Formula; Space group; Functional; Density [g/cm³]; Energy above competing phases [meV/atom]; Cohesive energy [eV/atom]; States at Fermi level [per eV per atom]
NiSi2P3; No. 44; r2SCAN; 3.35; 3; 4.34; 0.21